DFT results

We ran r²SCAN+rVV10 on rhombohedral Ti₃NbP₅ in R3m and found that its density is 4.42 g cm⁻³, its formation energy ΔEcp relative to the most competing phases is 163 meV atom⁻¹, its atomisation energy per atom is 5.35 eV per atom and its total DOS at the Fermi energy is 0.57 per eV per atom.
We ran r2SCAN meta-GGA on cubic Be₆P₃N in Ia3̄ and found that its density is 2.35 g cm⁻³, its formation energy ΔEcp relative to the most competing phases is 204 meV atom⁻¹ and its atomisation energy per atom is 4.12 eV per atom.
When SrBiMn2ScO3 in I4mm is calculated with r2SCAN meta-GGA, the density is 6.14 g cm⁻³, the formation energy ΔEcp relative to the most competing phases is 109 meV atom⁻¹ and the atomisation energy per atom is 5.00 eV per atom.
When AuGaSiO5 in C2/m is calculated with r2SCAN meta-GGA, the density is 6.07 g cm⁻³, the formation energy ΔEcp relative to the most competing phases is 80 meV atom⁻¹ and the atomisation energy per atom is 4.89 eV per atom.
We ran r2SCAN meta-GGA on rhombohedral HfSnN₂ in R3̄m and found that its density is 9.66 g cm⁻³, its formation energy ΔEcp relative to the most competing phases is 418 meV atom⁻¹ and its total DOS at the Fermi energy is 0.06 per eV per atom.
We ran r2SCAN meta-GGA on CaBi2TeSe3 in P2/m and found that its density is 6.31 g cm⁻³, its formation energy ΔEcp relative to the most competing phases is 20 meV atom⁻¹ and its atomisation energy per atom is 3.28 eV per atom.
When Cs5CBr4 in P-1 is calculated with r2SCAN meta-GGA, the density is 4.05 g cm⁻³, the formation energy ΔEcp relative to the most competing phases is 62 meV atom⁻¹ and the atomisation energy per atom is 3.20 eV per atom.
When monoclinic Ti₂RuO₆ in P2₁/c is calculated with r2SCAN meta-GGA, the density is 5.23 g cm⁻³, the formation energy ΔEcp relative to the most competing phases is 14 meV atom⁻¹, the atomisation energy per atom is 6.24 eV per atom and the total DOS at the Fermi energy is 0.17 per eV per atom.
When triclinic CoGeMo₂Se₆ in P1 is calculated with r²SCAN+rVV10, the density is 6.17 g cm⁻³, the formation energy ΔEcp relative to the most competing phases is 53 meV atom⁻¹ and the atomisation energy per atom is 4.26 eV per atom.
We ran r²SCAN+rVV10 on rock-salt tin(II) telluride in Fm3̄m and found that its density is 6.46 g cm⁻³, its atomisation energy per atom is 3.27 eV per atom and its total DOS at the Fermi energy is 0.002 per eV per atom. As measured, it has a density of 6.5 g/cm³ (cubic, 298 K) and a cohesive energy of 568 kJ/mol (heats of formation).
When Tb2Zn3Ge5 in Pm is calculated with r2SCAN meta-GGA, the density is 7.12 g cm⁻³, the formation energy ΔEcp relative to the most competing phases is 81 meV atom⁻¹ and the total DOS at the Fermi energy is 0.17 per eV per atom.
We ran r2SCAN meta-GGA on Cu5ScO4 in Pmma and found that its density is 5.33 g cm⁻³, its formation energy ΔEcp relative to the most competing phases is 76 meV atom⁻¹ and its atomisation energy per atom is 4.76 eV per atom.
We ran r²SCAN+rVV10 on tetragonal Ti₃Mn₂ in I4/mmm and found that its density is 5.96 g cm⁻³, its formation energy ΔEcp relative to the most competing phases is 21 meV atom⁻¹, its atomisation energy per atom is 4.43 eV per atom and its total DOS at the Fermi energy is 0.78 per eV per atom.
We ran r2SCAN meta-GGA on orthorhombic TiIn₂Ge in Pmmn and found that its density is 6.77 g cm⁻³, its atomisation energy per atom is 3.62 eV per atom and its total DOS at the Fermi energy is 0.46 per eV per atom.
When Ca3MnAsF5 in P-3m1 is calculated with r²SCAN+U, the density is 3.57 g cm⁻³.
When monoclinic GaSnNO₄ in P2₁ is calculated with r²SCAN+rVV10, the density is 5.08 g cm⁻³, the formation energy ΔEcp relative to the most competing phases is 31 meV atom⁻¹ and the atomisation energy per atom is 4.84 eV per atom.
We ran r²SCAN+rVV10 on monoclinic Bi₃InTe₆ in P2/m and found that its density is 7.10 g cm⁻³, its formation energy ΔEcp relative to the most competing phases is 3 meV atom⁻¹, its atomisation energy per atom is 2.83 eV per atom and its total DOS at the Fermi energy is 0.04 per eV per atom.
When trigonal KSrLaTi₂ReO₉ in P3m1 is calculated with r²SCAN+U, the density is 6.30 g cm⁻³ and the formation energy ΔEcp relative to the most competing phases is 49 meV atom⁻¹.
When Cu2AuGe in Pmn21 is calculated with r2SCAN meta-GGA, the density is 11.58 g cm⁻³, the formation energy ΔEcp relative to the most competing phases is 103 meV atom⁻¹, the atomisation energy per atom is 3.70 eV per atom and the total DOS at the Fermi energy is 0.31 per eV per atom.
When tetragonal Zr₂GeN₄ in P4̄m2 is calculated with r2SCAN meta-GGA, the density is 5.92 g cm⁻³, the formation energy ΔEcp relative to the most competing phases is 100 meV atom⁻¹, the atomisation energy per atom is 6.08 eV per atom and the total DOS at the Fermi energy is 0.21 per eV per atom.
We ran r²SCAN+rVV10 on monoclinic ScB₃S₆ in P2₁/c and found that its density is 2.34 g cm⁻³, its formation energy ΔEcp relative to the most competing phases is 49 meV atom⁻¹ and its atomisation energy per atom is 5.02 eV per atom.
When orthorhombic Fe₆CoRh₅ in Immm is calculated with r2SCAN meta-GGA, the density is 9.60 g cm⁻³, the formation energy ΔEcp relative to the most competing phases is 11 meV atom⁻¹, the atomisation energy per atom is 5.21 eV per atom and the total DOS at the Fermi energy is 0.79 per eV per atom.
We ran r2SCAN meta-GGA on monoclinic Ca₂Cu₅Co₄AuGe₄O₂₄ in P2/m and found that its density is 6.69 g cm⁻³, its formation energy ΔEcp relative to the most competing phases is 57 meV atom⁻¹ and its atomisation energy per atom is 4.65 eV per atom.
We ran r²SCAN+rVV10 on monoclinic ZnNiSb₂S₅ in Cm and found that its density is 4.42 g cm⁻³, its formation energy ΔEcp relative to the most competing phases is 119 meV atom⁻¹ and its atomisation energy per atom is 3.45 eV per atom.